## ZrSnPtS4Se2 (space group Cm)
rVV10 results
remark: doubtful: the cell and its end members may not have kept one structure
formation energy referenced to the Cm phases of ZrSn2S4Se2 and ZrPt2S4Se2: 9.175 meV per atom

## V2In (space group I4/mmm), ε_biax = -3% in the (001) plane
PBEsol results
frequency of the lowest Γ-point optical mode (negative values denote imaginary frequencies): 165.6 cm-1

## NaAgGa2Te4 (space group I-4), ε_biax = -1.5% in the (001) plane
HSE06 results
calculated lowest direct bandgap: 1.668 eV
energy relative to the unstrained structure: 1.538 meV per atom
average in-plane stress (tensile positive): -0.512 GPa

## Pt8Ag (space group I4/mmm)
HSE06 results
DOS near EF (about ±0.2 eV): 0.800 states/eV per atom

## Ba2LaTaO6 (space group C2/m)
LDA results
V/N: 15.5 Å^3/atom

## InGa3As3N (space group Pm), +1.2% uniaxial strain along [001]
r²SCAN+D3(BJ)-ATM results
energy relative to the unstrained structure: 1.185 meV per atom
uniaxial stress (+ tensile, − compressive): 1.544 GPa

## Mg2ZnO3 (space group I4/mmm), under 4 GPa
rigid-ion Morse (force field) results
V/N: 9.2 Å^3/atom

## K2NaLiSSe (space group Pmm2), ε_biax = -0.5% in the (100) plane
HSE12s results
calculated lowest direct bandgap: 3.524 eV

## Rb2NaInI4 (space group P2/m), ε_biax = +1.5% in the (100) plane
r²SCAN+D3(BJ)-ATM results
average ε∞: 3.377
isotropically averaged refractive index n(λ → ∞): 1.838

## AuAsO2 (space group P21/m), ε_biax = +0.8% in the (001) plane
r2SCAN results
remark: doubtful: this method may have relaxed the cell to another structure than the given one; without LO-TO splitting
top zone-centre optical mode: 732 cm-1

## K3Ta2PO9 (space group P-3m1)
MACE-MPA-0 (machine-learned potential) results
frequency of the lowest Γ-point optical mode (negative values denote imaginary frequencies): 118.9 cm-1

## NaAgGa2O4 (space group R-3m), 1 + 1 superlattice
AM05 results
average electron effective mass: 0.28 mₑ

## AlZr2Ti (space group P4/mmm), using the MgZr2Ti cell parameters
PBEsol results
ρph(300 K) in the ab plane: 65.59 μΩ cm
e-ph resistivity at 300 K (I ∥ c): 82.17 μΩ cm
electron-phonon interaction constant lambda: 0.981
electron mean free path (EMFP) at 300 K: 2.026 nm

## ZnGePSb (space group Cc)
PET-OMat-S (machine-learned potential) results
E_form: -0.09 eV atom⁻¹

## InGaZnO4 (space group R3m)
r2SCAN results
lattice parameter a: 3.319 Å
c-axis lattice parameter: 25.81 Å
D_calc: 6.351 g/cm3
mean nearest-neighbor separation: 1.986 Å
minimum first-shell distance around In: 2.191 Å
largest In–ligand distance in the first coordination shell: 2.197 Å
measured: InGaZnO4 (R-3m): density 6.1 g/cm³ (single crystal, epitaxial film, X-ray reflectivity)

## SnGeTiO6 (space group P312)
PBEsol results
remark: without LO-TO splitting
top zone-centre optical mode: 713 cm-1